First-principles data

| Formula | Symmetry | Functional | Remark | Bulk over shear modulus | Longitudinal sound speed [km/s] | Transverse sound speed [km/s] | Mean sound speed [km/s] | Debye temperature [K] | Minimum lattice thermal conductivity [W/(m K)] | experiment |
|---|---|---|---|---|---|---|---|---|---|---|
| MgCO3 (magnesium carbonate) | Pnma, orthorhombic | r2SCAN meta-GGA | - | 1.86 | 8.10 | 4.53 | 5.04 | 707 | 2.1 | MgCO3 (R-3c): Debye temperature = 746.8 K (single crystal, 298 K, from elastic constants, Hill average from single-crystal elastic constants, ultrasonic pulse); MgCO3 (magnesite, R-3c): longitudinal speed of sound = 8.2 km/s, transverse speed of sound = 4.75 km/s |
| YNiGaAl3 | Cmcm, orthorhombic | r2SCAN meta-GGA | metallic, and in good metals electrons carry most of the heat | 1.55 | 6.14 | 3.62 | 4.01 | 464 | 1.1 | - |
| Li4PbPdO6 | C2 | r2SCAN meta-GGA | - | 2.08 | 4.96 | 2.69 | 3.00 | 414 | 1.2 | - |
| SnNbO4 | Cm, monoclinic | r2SCAN meta-GGA | - | 2.59 | 6.43 | 3.25 | 3.64 | 458 | 1.3 | - |
| La2OSe2 | P21/c | r2SCAN meta-GGA | - | 2.24 | 4.38 | 2.32 | 2.59 | 264 | 0.59 | - |
| MgNbPd2 | P4/mmm, tetragonal | r2SCAN meta-GGA | metallic, and in good metals electrons carry most of the heat | 2.11 | 5.22 | 2.81 | 3.14 | 372 | 0.96 | - |
| MgIr2Sn | P4/mmm, tetragonal | r2SCAN meta-GGA | metallic, and in good metals electrons carry most of the heat | 2.46 | 4.62 | 2.37 | 2.65 | 315 | 0.83 | - |
| Mg6ZnGa2 | C2/m, monoclinic | r2SCAN meta-GGA | metallic, and in good metals electrons carry most of the heat | 3.98 | 4.38 | 1.90 | 2.15 | 237 | 0.63 | - |
| Ag2PdP2O7 | C2/c | r2SCAN meta-GGA | - | 5.57 | 4.01 | 1.53 | 1.73 | 215 | 0.68 | - |
| CsLi2Cl3 | Pbcn, orthorhombic | r2SCAN+rVV10 | - | 2.31 | 3.46 | 1.81 | 2.03 | 206 | 0.46 | - |
| Pt2Cu3Au2 | C2/m, monoclinic | r2SCAN meta-GGA | metallic, and in good metals electrons carry most of the heat | 4.15 | 3.89 | 1.66 | 1.88 | 229 | 0.68 | - |
| PtScTaO6 | P42nm, tetragonal | r2SCAN meta-GGA | - | 2.49 | 6.52 | 3.33 | 3.73 | 491 | 1.4 | - |
| NbCuZnIn | Pmmm | r2SCAN meta-GGA | metallic, and in good metals electrons carry most of the heat | 1.91 | 5.13 | 2.85 | 3.17 | 374 | 0.94 | - |
| CaYRhGe2 | C2/m | r2SCAN meta-GGA | metallic, and in good metals electrons carry most of the heat | 1.57 | 5.10 | 3.00 | 3.32 | 358 | 0.81 | - |
| La2Rh6Sb | C2/m | r2SCAN meta-GGA | metallic, and in good metals electrons carry most of the heat | 3.07 | 4.56 | 2.17 | 2.45 | 273 | 0.70 | - |
| Sn2BiSb2 | R-3m, rhombohedral | r2SCAN+rVV10 | metallic, and in good metals electrons carry most of the heat | 2.20 | 3.42 | 1.82 | 2.03 | 195 | 0.41 | - |
| Ta2Fe | I4/mmm, tetragonal | r2SCAN meta-GGA | metallic, and in good metals electrons carry most of the heat | 2.45 | 4.67 | 2.40 | 2.69 | 320 | 0.84 | - |
| CuC6O4N8H4 | P-1, triclinic | r2SCAN+rVV10 | - | 2.19 | 4.45 | 2.37 | 2.65 | 358 | 1.1 | - |
| Ca3Ag2 | P4/mbm | r2SCAN meta-GGA | metallic, and in good metals electrons carry most of the heat | 2.54 | 3.68 | 1.87 | 2.10 | 204 | 0.44 | - |
| Ag3Sc3HfTe8 | R-3m, rhombohedral | r2SCAN+rVV10 | - | 2.73 | 3.38 | 1.68 | 1.88 | 185 | 0.41 | - |
| Pd7SnAs2 | I4/mmm | r2SCAN meta-GGA | metallic, and in good metals electrons carry most of the heat | 5.62 | 4.33 | 1.64 | 1.86 | 218 | 0.65 | - |
| Y5Ru4Pd | P4/mmm, tetragonal | r2SCAN meta-GGA | metallic, and in good metals electrons carry most of the heat | 2.40 | 4.72 | 2.44 | 2.73 | 300 | 0.73 | - |
| C18H10CuN4O4 | P-1 | r2SCAN+rVV10 | - | 2.51 | 4.16 | 2.12 | 2.38 | 330 | 1.0 | - |
| La2Y3In | Cmmm, orthorhombic | r2SCAN meta-GGA | metallic, and in good metals electrons carry most of the heat | 1.69 | 3.42 | 1.97 | 2.18 | 203 | 0.40 | - |
| La2MnPt4Si3 | P-4m2, tetragonal | r2SCAN meta-GGA | metallic, and in good metals electrons carry most of the heat | 3.07 | 4.38 | 2.09 | 2.35 | 264 | 0.68 | - |
| SrGeF | R-3m, rhombohedral | r2SCAN meta-GGA | - | 1.57 | 4.83 | 2.83 | 3.14 | 340 | 0.77 | - |
| PrAgAs2 | Pnma | r2SCAN meta-GGA | metallic, and in good metals electrons carry most of the heat | 1.76 | 4.34 | 2.47 | 2.75 | 290 | 0.65 | - |
| Mn3SnC | Pm-3m | r2SCAN meta-GGA | metallic, and in good metals electrons carry most of the heat | 1.53 | 4.95 | 2.93 | 3.24 | 403 | 1.1 | - |
| Ta3SiTe6 | Pnma, orthorhombic | r2SCAN+rVV10 | metallic, and in good metals electrons carry most of the heat | 1.52 | 3.00 | 1.77 | 1.96 | 197 | 0.41 | - |
| La3RuZn | P-1 | r2SCAN meta-GGA | metallic, and in good metals electrons carry most of the heat | 2.57 | 2.83 | 1.43 | 1.60 | 157 | 0.34 | - |
| HgZnTe2 | Pmc21 | r2SCAN+rVV10 | - | 2.64 | 3.20 | 1.60 | 1.80 | 170 | 0.36 | - |
| Mo2Ni6Rh | C2/m, monoclinic | r2SCAN meta-GGA | metallic, and in good metals electrons carry most of the heat | 2.47 | 6.23 | 3.19 | 3.58 | 467 | 1.4 | - |